Calculated properties

monoclinic SrMnBi2 (C2) by r2SCAN meta-GGA => theoretical E_gap (HOMO-LUMO) 0.000 eV
hexagonal Mg2CoSn (P63/mmc) by GGA-PBEsol (remark: without LO-TO splitting) => maximum zone-center phonon frequency (no LO-TO splitting) 289 cm⁻¹
MnCuGa, film with its surfaces parallel to the (11-20) planes, about 8 Å thick, with Li for the outermost Cu by HSE06 hybrid DFT => magnetization M 1.30 Bohr magnetons per atom
CaFeO2Br (C2/m) by HSE06 hybrid DFT => theoretical band gap 2.81 eV
rhombohedral GeSi6 (R-3m), aluminum-for-germanium substitution, 1 in 8 by DFT-LDA (remark: doubtful) => net magnetic moment of the simulation cell (spin only) 0.476 μB, largest atomic spin magnetic moment 0.029 μB
monoclinic CaMg11Pd (C2/m), neutral vacancy on the palladium sublattice, 52-atom cell by r2SCAN meta-GGA => mean outward NN displacement Δr around the defect 0.068 Å, maximum displacement of a host atom from its unrelaxed position 0.167 Å
trigonal Pd7Au2 (P-31m), neutral palladium on the gold site, 27-atom cell, Au-rich by GGA-PBEsol => ΔE_f 0.15 eV
hawleyite (cadmium sulphide), iridium-for-cadmium substitution, 1 in 16 by SevenNet-0 (machine-learned potential) => energy of substitution 2.08 eV
cubic BNbO4(110) slab (F-43m), 8.1 Å film by vdW-DF2 => ionisation energy 6.47 eV
tetragonal CaAl2Te4 (P4/nbm) by HSE06 hybrid DFT => cell parameter a 8.120 Å, lattice constant c 6.709 Å, density ρ 4.538 g cm⁻³, average nearest-neighbour interatomic distance 2.735 Å, minimum nearest-neighbour distance 2.616 Å
orthorhombic RaSr3S4 (Cmmm) by GAM => incompressibility 44 GPa
triclinic WAl5 (P-1), neutral vacancy on the aluminum sublattice (next to 9 Al and 3 W), 36-atom cell by r2SCAN meta-GGA => mean outward NN displacement Δr around the defect -0.037 Å, maximum displacement of a host atom from its unrelaxed position 0.127 Å